Calculated properties

Compound & Space group & System & Method & Result \\
\hline
Al2SiSe & R-3m & - & MACE-MPA-0 (machine-learned potential) & elastic stiffness c44 41.81 GPa; polycrystalline Poisson's ratio ν (Hill average) 0.315; v$_L$ (polycrystal) 5.713 km s⁻¹; transverse acoustic velocity v$_T$ in polycrystalline form 2.972 km s⁻¹; Debye temperature from elastic wave velocities 377.9 K \\
Sc2InP & R-3m & - & MACE-MPA-0 (machine-learned potential) & elastic stiffness c44 47.82 GPa; polycrystalline Poisson's ratio ν (Hill average) 0.244; v$_L$ (polycrystal) 5.279 km s⁻¹; transverse acoustic velocity v$_T$ in polycrystalline form 3.071 km s⁻¹; Debye temperature from elastic wave velocities 361.2 K \\
CrIr$_2$Zn & P4/mmm, no. 123 & - & MACE-MPA-0 (machine-learned potential) & elastic stiffness c44 118.6 GPa; polycrystalline Poisson's ratio ν (Hill average) 0.306; v$_L$ (polycrystal) 5.174 km s⁻¹; transverse acoustic velocity v$_T$ in polycrystalline form 2.734 km s⁻¹; Debye temperature from elastic wave velocities 380.4 K \\
RuAg$_4$Cu$_5$ & P3m1, no. 156 & - & PET-OMat-S (machine-learned potential) & elastic stiffness c44 27.62 GPa; polycrystalline Poisson's ratio ν (Hill average) 0.366; v$_L$ (polycrystal) 4.245 km s⁻¹; transverse acoustic velocity v$_T$ in polycrystalline form 1.948 km s⁻¹; Debye temperature from elastic wave velocities 268.0 K \\
RuIr$_3$Ni$_4$Ge$_4$ & P3m1, no. 156 & - & PET-OMat-S (machine-learned potential) & elastic stiffness c44 14.15 GPa; polycrystalline Poisson's ratio ν (Hill average) 0.441; v$_L$ (polycrystal) 3.925 km s⁻¹; transverse acoustic velocity v$_T$ in polycrystalline form 1.273 km s⁻¹; Debye temperature from elastic wave velocities 180.6 K \\
In$_3$Ga$_4$BSb$_8$ & P3m1, no. 156 & - & PET-OMAD-S (machine-learned potential) & elastic stiffness c44 20.16 GPa; polycrystalline Poisson's ratio ν (Hill average) 0.295; estimated Vickers hardness (empirical correlation) 3.423 GPa; v$_L$ (polycrystal) 3.698 km s⁻¹; transverse acoustic velocity v$_T$ in polycrystalline form 1.995 km s⁻¹; Debye temperature from elastic wave velocities 215.1 K \\
Sn$_3$GeSi$_{10}$ & R3m, no. 160 & - & PET-MAD-S 1.6 (machine-learned potential) & elastic stiffness c44 31.84 GPa; polycrystalline Poisson's ratio ν (Hill average) 0.271; estimated Vickers hardness (empirical correlation) 5.849 GPa; v$_L$ (polycrystal) 5.835 km s⁻¹; transverse acoustic velocity v$_T$ in polycrystalline form 3.271 km s⁻¹; Debye temperature from elastic wave velocities 379.8 K \\
Li$_2$CaAg$_2$P$_2$ & R$\bar{3}$m, no. 166 & - & PET-OMAD-S (machine-learned potential) & elastic stiffness c44 21.55 GPa; polycrystalline Poisson's ratio ν (Hill average) 0.280; v$_L$ (polycrystal) 4.653 km s⁻¹; transverse acoustic velocity v$_T$ in polycrystalline form 2.571 km s⁻¹; Debye temperature from elastic wave velocities 332.7 K \\
VCuAl & P4/nmm, no. 129 & - & PET-OMAD-S (machine-learned potential) & elastic stiffness c44 85.45 GPa; polycrystalline Poisson's ratio ν (Hill average) 0.321 \\
In$_2$Ga$_2$PSb$_3$ & P3m1, no. 156 & same cell size and shape as In$_2$Ga$_2$AsSb$_3$ & PET-OMat-S (machine-learned potential) & elastic stiffness c44 18.52 GPa; polycrystalline Poisson's ratio ν (Hill average) 0.276; v$_L$ (polycrystal) 3.550 km s⁻¹; transverse acoustic velocity v$_T$ in polycrystalline form 1.974 km s⁻¹; Debye temperature from elastic wave velocities 206.7 K \\
K$_5$CuAs$_2$ & R$\bar{3}$m, no. 166 & - & MACE-MPA-0 (machine-learned potential) & elastic stiffness c44 3.18 GPa; polycrystalline Poisson's ratio ν (Hill average) 0.321; v$_L$ (polycrystal) 2.889 km s⁻¹; transverse acoustic velocity v$_T$ in polycrystalline form 1.483 km s⁻¹; Debye temperature from elastic wave velocities 156.6 K \\
PbBPO5 & P3221 & - & MACE-MPA-0 (machine-learned potential) & elastic stiffness c44 37.67 GPa; polycrystalline Poisson's ratio ν (Hill average) 0.296; v$_L$ (polycrystal) 5.060 km s⁻¹; transverse acoustic velocity v$_T$ in polycrystalline form 2.721 km s⁻¹; Debye temperature from elastic wave velocities 391.0 K \\